DFT results

the hcp technetium (0001) surface (slab thickness = 4.4 Å) was studied in PET-OMat-S (machine-learned potential), where its E_surf equals 2.05 J/m^2.
Within r²SCAN, the VCoSi (010) surface (#62) (slab thickness = 7.1 Å) (remark: doubtful: it includes the strain energy of another functional's geometry) is found to have an E_surf of 3.24 J/m^2.
Within GGA-PBE, the TiIrO4 (100) surface (#119) (slab thickness = 3.9 Å) is found to have an E_surf of 0.53 J/m^2.
Within MACE-MPA-0 (machine-learned potential), the rock salt yttrium arsenide (001) surface (#225) (slab thickness = 17.5 Å) is found to have an E_surf of 0.73 J/m^2.
the AuAg (11-20) surface (#166) (slab thickness = 8.8 Å) was studied in PBE+rVV10L (remark: doubtful: it includes the strain energy of another functional's geometry), where its E_surf equals 1.21 J/m^2.
Within GGA-PBE, the (11-20) surface of La3YO6 (P3m1) (5.8 Å film) (remark: doubtful: it includes the strain energy of another functional's geometry) is found to have an E_surf of 1.06 J/m^2.
the HgMgSeTe (11-20) surface (#160) (slab thickness = 6.7 Å) was studied in PBE+D3(BJ) (remark: doubtful: it includes the strain energy of another functional's geometry), where its E_surf equals 0.48 J/m^2.
Within PBE+D3(BJ), the (11-20) surface of GaAl2PAs2 (P3m1) (5.9 Å film) (remark: doubtful: it includes the strain energy of another functional's geometry) is found to have an E_surf of 1.00 J/m^2.
Within revPBE, the niobium phosphide (110) surface (#109) (slab thickness = 5.9 Å) (remark: doubtful: it includes the strain energy of another functional's geometry) is found to have an E_surf of 2.00 J/m^2.
The (11-20) surface of GaAlSb2 (R3m) (6.5 Å film) was studied in PBE+D3 (remark: doubtful: it includes the strain energy of another functional's geometry), where its E_surf equals 0.69 J/m^2.
Within GGA-PBE, the hcp copper (11-20) surface (slab thickness = 3.8 Å) is found to have an E_surf of 1.50 J/m^2. As measured, Cu (Fm-3m) has a mean surface energy of 1.65 J/m².
Within GGA-PBEsol, the Mn2Co (001) surface (#69) (slab thickness = 12.0 Å) is found to have an E_surf of 3.29 J/m^2.
Within GGA-PBE, the (10-10) surface of Pb2CGe (P63mc) (7.1 Å film) is found to have an E_surf of 0.35 J/m^2.
Within DFT-LDA, the Cr2In (110) surface (#139) (slab thickness = 8.5 Å) (remark: doubtful: it includes the strain energy of another functional's geometry) is found to have an E_surf of 1.76 J/m^2.
Within GGA-PBE, the (010) surface of Hf2Ti2NbN5 (Imm2) (4.4 Å film) (remark: doubtful: it includes the strain energy of another functional's geometry) is found to have an E_surf of 1.34 J/m^2.
the GaBAsSb (11-20) surface (#160) (slab thickness = 3.8 Å) was studied in PBE+D3 (remark: doubtful: it includes the strain energy of another functional's geometry), where its E_surf equals 0.73 J/m^2.